Calculated properties

[r2SCAN] Si_Al substitutional defect in the Σ11(113)[1-10] STGB of AuCu3-type Al3Sc, substituting on the most open Al site, one solute atom per 1.11 nm² (remark: not checked against measurements): segregation energy from a substitutional site in bulk Al3Sc (negative if bound) = 0.04 eV
[PBEsol] substitutional Cl on Al sites at the Al3Sc(111)/O-terminated α-quartz SiO2(0001) coincidence interface, one solute atom per 0.87 nm², matched at 3:4 surface cells, rotated by 30°, SiO2 strained by 1.7% and 1.7% (remark: not checked against measurements; an idealized interface, with no sites tried inside the SiO2; the partner has distorted; a lower structure may exist): segregation energy from a substitutional site in bulk Al3Sc (negative if bound) (most stable site) = -3.32 eV
[PBEsol] Si substituting for Al at the coincidence interface of Al3Sc(111) with Ta-terminated WC-type TaN(0001), one solute atom per 0.87 nm², matched at 1:4 surface cells, rotated by 0°, TaN strained by -1.6% and -1.6% (remark: not checked against measurements; an idealized interface, with no sites tried inside the TaN): segregation energy from a substitutional site in bulk Al3Sc (negative if bound) (most stable site) = -0.30 eV
[RPBE] S substituting for Al at the coincidence interface of Al3Sc(111) with N-terminated TiN(111), one solute atom per 0.87 nm², matched at 1:4 surface cells, rotated by 0°, TiN strained by -3.4% and -3.4% (remark: not checked against measurements; an idealized interface, with no sites tried inside the TiN): segregation energy from a substitutional site in bulk Al3Sc (negative if bound) (most stable site) = -0.42 eV
[r2SCAN] substitutional Si on the Sc site at the Al3Sc(111)/Ti(0001) coincidence interface, substituting for Sc 3.6 Å from the interface plane, one solute atom per 0.87 nm², matched at 1:4 surface cells, rotated by 0°, Ti strained by -1.6% and -1.6% (remark: not checked against measurements; an idealized interface, with no sites tried inside the Ti): segregation energy from a substitutional site in bulk Al3Sc (negative if bound) = -0.17 eV